Simulation summary

PBEsol on HSE06 geometries run on HfZrO4 (space group Pc), N on O's site next to Sr on Hf's site, polar orthorhombic phase, Hf and Zr in alternate (001) planes, charge 0, spin 1/2, on the O site with 2 Hf and 1 Zr at a mean 2.11 Å, about C1 symmetry, nucleus: Sr with 7 O at 2.34 to 2.93 Å and 1 N at 2.70 Å, part of the defect, 2.7 Å from the atom with the most spin finished: ⁸⁷Sr QCC (eQV_zz/h) = 78.5 MHz, integrated spin magnetization in the atom's Voronoi volume = 0.003 electrons
RPBE//rev-vdW-DF2 run on SiFI₃* → SiI₃* + F* on the Mo/Si-terminated (110) surface of tetragonal MoSi₂ (remark: not checked against measurements) finished: reaction energy E_rxn, non-interacting separate adsorbates = 0.12 eV
HISS run on defect complex V_O + 2 H near the heterointerface of an amorphous HfO2 film on amorphous SiO2, 1.5 Å into the amorphous SiO2 from interface 1 (remark: one site in one model; not checked against measurements) finished: passivation reaction energy referenced to H2 molecules, with the Fermi level at mid-gap of amorphous HfO2 (negative = exothermic) = -0.72 eV
r²SCAN+rVV10 run on α-cristobalite SiO2(101) surface with 4.9 single silanol groups/nm², reaction O-H* + SnI4 → O-SnI3* + HI (first ligand exchange), 1.63 nm² cell finished: reaction-induced change in the cell's outward surface dipole, with any gaseous byproduct removed, relative to the surface before the step = 0.18 e Å
optB86b-vdW on r²SCAN geometries run on Ni3Si (space group Pm-3m), Cd migration by the vacancy mechanism, on Ni's site, paired with a vacancy of Ni (remark: not checked against measurements; an upper bound; activation energies built on it missed their lab check) finished: 3D migration barrier = 1.16 eV, energy of the highest solute–vacancy exchange transition state above the lowest-energy solute–vacancy pair = 0.29 eV
HSE06 hybrid DFT run on monoclinic HfO2 (space group P21/c, #14), Si–Si defect pair (Si_Hf–Si_Hf), charge -1, spin 1/2, about C1 symmetry, nucleus: O with 3 Hf at 2.09 to 2.15 Å, 2.75 Å from the atom with the most spin (remark: this charge is never the stable one) finished: oxygen-17 hyperfine interaction tensor eigenvalue closest to zero = -50.2 MHz, ¹⁷O A-tensor eigenvalue of intermediate magnitude = -50.4 MHz, ¹⁷O A-tensor eigenvalue of largest magnitude = -70.7 MHz, core-polarization contribution to the ¹⁷O isotropic hyperfine coupling constant = 4.67 MHz
PBE0-D3(BJ)//ωB97X-D3(BJ) run on the gas-phase insertion MoO2Br2 + SiHCl → MoO2(SiHBrCl)Br (remark: the same calculation in ωB97M-V missed its lab check on transition metals' reaction enthalpies; a species has a lower, rearranged form) finished: heat of reaction ΔH at 298 K = -174.1 kJ mol⁻¹
transition-state theory on r²SCAN+rVV10 with PBEsol's prefactor run on single Ti atom adsorbed on Ru(10-10) (remark: this method missed its lab check on barriers; the slab's magnetism may be an artefact; only a scale, as the barrier is under 3 kT) finished: single-path hopping rate in the most favorable direction at 250 °C = 2.6e+11 s⁻¹, single-path hopping rate in the most favorable direction at 400 °C = 4.7e+11 s⁻¹